{"compound": "an extra Ga atom in amorphous Ru37Ta37N26", "system": "relaxed from the largest voids, mean over sites", "method": "RPBE on r2SCAN geometries", "remark": "the same calculation in r2SCAN missed its lab check; a learned potential made the glass; other atoms move most in some hops; single hops understate the barrier to diffusion", "smallest single-jump activation barrier [eV]": 1.20, "E_sol at the saddle point of the easiest hop, referenced to bulk Ga [eV]": 1.96}
{"compound": "germanium interstitial in amorphous Ta₇₅Si₂₅", "system": "relaxed from the largest voids, mean over sites", "method": "PBEsol on r2SCAN geometries", "remark": "the same calculation in r2SCAN missed its lab check; a learned potential made the glass; single hops understate the barrier to diffusion", "smallest single-jump activation barrier [eV]": 0.72, "E_sol at the saddle point of the easiest hop, referenced to bulk Ge [eV]": 1.30}
{"compound": "gallium interstitial in amorphous Ru₈₀P₂₀", "system": "relaxed from the largest voids, mean over sites", "method": "r2SCAN", "remark": "this method missed its lab check; a learned potential made the glass; single hops understate the barrier to diffusion", "smallest single-jump activation barrier [eV]": 1.06}
{"compound": "lithium interstitial in amorphous W₄N", "system": "relaxed from the largest voids, mean over sites", "method": "RPBE on r2SCAN geometries", "remark": "the same calculation in r2SCAN missed its lab check; a learned potential made the glass; some hops don't start from their lowest state; single hops understate the barrier to diffusion", "smallest single-jump activation barrier [eV]": 1.37, "E_sol at the saddle point of the easiest hop, referenced to bulk Li [eV]": 1.61}
{"compound": "hafnium interstitial in amorphous NbN", "system": "relaxed from the largest voids, mean over sites", "method": "PBEsol on r2SCAN geometries", "remark": "the same calculation in r2SCAN missed its lab check; a learned potential made the glass; other atoms move most in some hops; some hops don't start from their lowest state; single hops understate the barrier to diffusion", "smallest single-jump activation barrier [eV]": 2.14, "E_sol at the saddle point of the easiest hop, referenced to bulk Hf [eV]": 0.35}
{"compound": "hafnium interstitial in amorphous Ni₆₀Nb₄₀", "system": "relaxed from the largest voids, mean over sites", "method": "r2SCAN", "remark": "this method missed its lab check; a learned potential made the glass; single hops understate the barrier to diffusion", "smallest single-jump activation barrier [eV]": 1.87}
{"compound": "indium interstitial in amorphous Ir₄₅Ta₅₅", "system": "relaxed from the largest voids, mean over sites", "method": "PBEsol on r2SCAN geometries", "remark": "the same calculation in r2SCAN missed its lab check; a learned potential made the glass; single hops understate the barrier to diffusion", "smallest single-jump activation barrier [eV]": 1.55}
{"compound": "an extra Zr atom in amorphous Ru50Zr50", "system": "relaxed from the largest voids, mean over sites", "method": "RPBE on r2SCAN geometries", "remark": "the same calculation in r2SCAN missed its lab check; a learned potential made the glass; other atoms move most in some hops; single hops understate the barrier to diffusion", "smallest single-jump activation barrier [eV]": 1.09}
{"compound": "potassium interstitial in amorphous TiB₂", "system": "relaxed from the largest voids, mean over sites", "method": "PBEsol on r2SCAN geometries", "remark": "the same calculation in r2SCAN missed its lab check; a learned potential made the glass; single hops understate the barrier to diffusion", "smallest single-jump activation barrier [eV]": 3.79, "E_sol at the saddle point of the easiest hop, referenced to bulk K [eV]": 7.76}
{"compound": "platinum interstitial in amorphous Ta₃₉Al₁₄N₄₇", "system": "relaxed from the largest voids, mean over sites", "method": "r2SCAN", "remark": "this method missed its lab check; a learned potential made the glass; other atoms move most in some hops; single hops understate the barrier to diffusion", "smallest single-jump activation barrier [eV]": 2.35}
{"compound": "tin interstitial in amorphous Zr₄₁Si₁₁N₄₈", "system": "relaxed from the largest voids, mean over sites", "method": "RPBE on r2SCAN geometries", "remark": "the same calculation in r2SCAN missed its lab check; a learned potential made the glass; other atoms move most in some hops; single hops understate the barrier to diffusion", "smallest single-jump activation barrier [eV]": 1.04, "E_sol at the saddle point of the easiest hop, referenced to bulk Sn [eV]": 2.41}
{"compound": "an extra Hf atom in amorphous TaB2", "system": "relaxed from the largest voids, mean over sites", "method": "RPBE on r2SCAN geometries", "remark": "the same calculation in r2SCAN missed its lab check; a learned potential made the glass; other atoms move most in some hops; some hops don't start from their lowest state; the glass settled further at some sites; single hops understate the barrier to diffusion", "smallest single-jump activation barrier [eV]": 2.95, "E_sol at the saddle point of the easiest hop, referenced to bulk Hf [eV]": 2.58}
{"compound": "beryllium interstitial in amorphous Mo₂C", "system": "relaxed from the largest voids, mean over sites", "method": "r2SCAN", "remark": "this method missed its lab check; a learned potential made the glass; single hops understate the barrier to diffusion", "smallest single-jump activation barrier [eV]": 1.39, "E_sol at the saddle point of the easiest hop, referenced to bulk Be [eV]": 1.23}
{"compound": "lanthanum interstitial in amorphous W₅₀Si₂₀N₃₀", "system": "relaxed from the largest voids, mean over sites", "method": "RPBE on r2SCAN geometries", "remark": "the same calculation in r2SCAN missed its lab check; a learned potential made the glass; other atoms move most in some hops; some hops end in hardly any well; single hops understate the barrier to diffusion", "smallest single-jump activation barrier [eV]": 2.87, "E_sol at the saddle point of the easiest hop, referenced to bulk La [eV]": 1.46}
{"compound": "germanium interstitial in amorphous Ru₈₀P₂₀", "system": "relaxed from the largest voids, mean over sites", "method": "RPBE on r2SCAN geometries", "remark": "the same calculation in r2SCAN missed its lab check; a learned potential made the glass; other atoms move most in some hops; single hops understate the barrier to diffusion", "smallest single-jump activation barrier [eV]": 1.02}
{"compound": "an extra Re atom in amorphous W36Si14N50", "system": "relaxed from the largest voids, mean over sites", "method": "PBEsol on r2SCAN geometries", "remark": "the same calculation in r2SCAN missed its lab check; a learned potential made the glass; the glass settled further at some sites; single hops understate the barrier to diffusion", "smallest single-jump activation barrier [eV]": 1.31, "E_sol at the saddle point of the easiest hop, referenced to bulk Re [eV]": 2.39}